formula	case	method	remark	result
Cl substituting for Ti at the (101) twin boundary in C54 TiSi2	one solute atom per 0.80 nm², with a the shortest axis and c the longest	RPBE	not checked against measurements; the solute relaxes over 1 Å off that site	E_seg,min (from a substitutional site in bulk TiSi2, negative if bound) -0.34 eV
Al substituting for Ti at the coincidence interface of C54 TiSi2(001) with Si-terminated 3C-SiC(111)	substituting for Ti 1.0 Å from the interface plane, one solute atom per 0.59 nm², matched at 3:7 surface cells, rotated by 10.7°, SiC strained by 1.6% and 1%, with a the shortest axis and c the longest	r2SCAN meta-GGA	not checked against measurements; an idealized interface, with no sites tried inside the SiC	solute binding energy relative to a substitutional site in bulk TiSi2, negative if bound -0.82 eV
S substituting for Si at the coincidence interface of C54 TiSi2(001) with Ta-terminated WC-type TaN(0001)	substituting on the most compressed Si site, one solute atom per 1.38 nm², matched at 7:19 surface cells, rotated by 4.2°, TaN strained by -1.2% and -1.8%, with a the shortest axis and c the longest	r2SCAN meta-GGA	not checked against measurements; an idealized interface, with no sites tried inside the TaN; the host has moments that may be an artifact	solute binding energy relative to a substitutional site in bulk TiSi2, negative if bound 0.11 eV
S substituting for Ti at the metastable form of the coincidence interface of C54 TiSi2(001) with N-terminated TiN(111)	substituting for Ti 1.7 Å from the interface plane, one solute atom per 1.38 nm², matched at 7:19 surface cells, rotated by 4.2°, TiN strained by -3.1% and -3.6%, with a the shortest axis and c the longest	r2SCAN meta-GGA	not checked against measurements; an idealized interface, with no sites tried inside the TiN; the clean interface may be only metastable; the solute relaxes over 1 Å off that site	solute binding energy relative to a substitutional site in bulk TiSi2, negative if bound -1.84 eV
Si substituting for Ti at the coincidence interface of C54 TiSi2(001) with bcc Ta(110)	one antisite atom per 1.18 nm², matched at 6:15 surface cells, rotated by 10.7°, Ta strained by 1.6% and 0.2%, with a the shortest axis and c the longest	RPBE	not checked against measurements; an idealized interface, with no sites tried inside the Ta	E_seg,min (from a substitutional site in bulk TiSi2, negative if bound) -2.99 eV
S_Ti at the coherent C54-TiSi2(001)/O-terminated SiO2(0001) (α-quartz) interface	substituting on the most compressed Ti site, one solute atom per 0.59 nm², matched at 1:1 surface cells, rotated by 0.1°, SiO2 strained by -2.9% and -3.4%, with a the shortest axis and c the longest	r2SCAN meta-GGA	not checked against measurements; an idealized interface, with no sites tried inside the SiO2; it has split into two defects; the solute relaxes over 1 Å off that site	solute binding energy relative to a substitutional site in bulk TiSi2, negative if bound -2.83 eV
Ti substituting for Si at the coincidence interface of C54 TiSi2(001) with two sheets of graphene	one antisite atom per 0.59 nm², matched at 1:4 surface cells, rotated by 0.1°, graphene strained by -2.8% and -3.4%, with a the shortest axis and c the longest	RPBE+D4	not checked against measurements; an idealized interface, with no sites tried inside the graphene	E_seg,min (from a substitutional site in bulk TiSi2, negative if bound) -2.23 eV
B substituting for Si at the metastable form of the coincidence interface of C54 TiSi2(001) with N-terminated wurtzite AlN(000-1)	substituting for Si 3.7 Å from the interface plane, one solute atom per 0.79 nm², matched at 4:9 surface cells, rotated by 0.1°, AlN strained by 2.5% and 1.9%, with a the shortest axis and c the longest	r2SCAN meta-GGA	not checked against measurements; an idealized interface, with no sites tried inside the AlN; the clean interface may be only metastable; the solute relaxes over 1 Å off that site	solute binding energy relative to a substitutional site in bulk TiSi2, negative if bound -0.96 eV
As substituting for Si at the coincidence interface of C54 TiSi2(001) with Ru(0001)	one solute atom per 0.79 nm², matched at 1:3 surface cells, rotated by 29.9°, Ru strained by 2% and 1.4%, with a the shortest axis and c the longest	RPBE	not checked against measurements; an idealized interface, with no sites tried inside the Ru	E_seg,min (from a substitutional site in bulk TiSi2, negative if bound) -0.07 eV